Formula; Symmetry; System; Theory; Density of electronic states g(E) within roughly 0.4 eV on either side of the Fermi level [states/eV per atom]
CaAuGa6; P4/mmm, tetragonal; Cd dopant on an Au site, 1 out of 4; PBEsol; 0.289